MoTe$_{2}$ [P-6m2]; HSE06 hybrid DFT; calculated band gap 1.3 eV [observed: MoTe2 (2H, P63/mmc): band gap = 1.0 eV (indirect, bulk)]